Calculated properties

Q: What does LAK with a full core hole on r2SCAN geometries give for an O atom (neighbours Zn at 1.89 Å (which has 4 O), Zn at 1.94 Å (4 O), In at 2.19 Å (6 O), In at 2.21 Å (5 O)) in low-density a-InGaZnO₄ model with ρ = 5.53 g·cm⁻³ (quenched sample no. 5, free of defects, convolved with a 1 eV broadening function, energies calibrated on the observed peak of ZnO) (remark: not checked against measurements; a learned potential made the glass)?
A: The absolute height of the 1st of 3 peaks in the oxygen K-edge absorption spectrum is 0.80 Mb, the peak absorption cross section at the oxygen K edge (2nd peak out of 3) is 0.85 Mb and the σ_abs at the 3rd of 3 O K-edge peaks is 0.65 Mb.

Q: What does RPBE//rev-vdW-DF2 give for Nb(CH₃)₃Cl₂* ⟶ Nb(CH₃)₃Cl* + Cl* on a 7.8 nm⁻² Cl-precovered, Si-terminated NbSi₂(10-12) surface (cell cross-section 1.53 nm^2) (remark: the surface itself rearranges; an adsorbed state may be short-lived; the layer has a lower arrangement that the search missed; the layer rearranges into a higher form than its reference, and a lower one may exist; the reactant is unbound in this method, so this means little)?
A: The activation barrier relative to the adsorbed reactant is 5.71 eV.

Task: estimate the DFT-PBEsol result for a single In adatom at a B step (with a triangular microfacet) of Pt(111).
Answer: energy change on moving from the terrace to the foot of the step -0.629 eV

Q: What does r2SCAN+rVV10 give for the reaction Mg-O + HF → Mg-F + H-O of one molecule with one Mg-O bond in amorphous phase of MgAl₂O₄ (at a representative 2.32 Å Mg–O bond, with the attacked Mg coordinated by 6 O, and the leaving O by 2 Al and 2 Mg at 84°, 91° and 134° to that bond) (remark: this method missed its lab check on reaction energies; a learned potential made the glass; other bonds change too; the search is unsure in glasses with a metal; the molecule falls apart with no barrier)?
A: The reaction energy ΔE referenced to the isolated molecule and the bare glass, negative if favorable is -0.78 eV.